Computed values

Mo2C (dimolybdenum carbide) (space group Pbcn, orthorhombic), oxygen interstitial migration, at the highest-energy transition state for diffusion along [001], O coordinated by 4 Mo and 2 C / DFT-r2SCAN / vibrational quantum of O for the lower of two modes orthogonal to the reaction coordinate (rigid host): 45 meV / higher O vibrational frequency ħω normal to the jump path in a rigid host lattice: 80 meV